Formula  Symmetry  Theory  Remark  Magnetization M [μB/atom]
Mn4NBr5  C2/m  r2SCAN+U+rVV10  -  0.00
Fe5Mn2O12  P1  r2SCAN+U  -  0.00
KGeP  P63mc  r2SCAN+rVV10  -  0.00
CsLuBiF7  Cmcm  r2SCAN  -  0.00
C6H3N2Br5  P1  PBE+D3  -  0.00
Al2Sc5Y  Amm2  PBE  -  0.16
Cr5CsSe8  C2/m  r2SCAN  the magnetic order is undecided  1.07
half-Heusler BiMgLi  -  r2SCAN  -  0.00
VAlO4  F-43m  PBE  -  0.00
Al2LiRbSe4  Cc  HSEsol  -  0.00
PdNi4LaAs3  Cmcm  r2SCAN  -  0.00
Hf4NiP  P4/mcc  r2SCAN  -  0.00
CrSbO4  P-42_1m  r2SCAN+U+rVV10  -  0.00
LiI  Fm-3m  PBE  -  0.00
VTiNaO4  P2_1  r2SCAN+U  -  0.00
La5C2I9  P-1  r2SCAN+rVV10  -  0.00
β-TiCl3  P6_3/mcm  r2SCAN+U  -  0.00
hexagonal Ge2Sb2Te5  P-3m1  r2SCAN+D4  -  0.00
Zr2BaF10  C2/c  PBE0  -  0.00
Sc2RuB6  Pmma  PBE  -  0.00
B2O3  Cc  HSE06  -  0.00
BaLa2S4  Pm  r2SCAN  -  0.00
As4O4Cl12  P-1  r2SCAN  -  0.00
NiRhP  Pnma  r2SCAN  -  0.00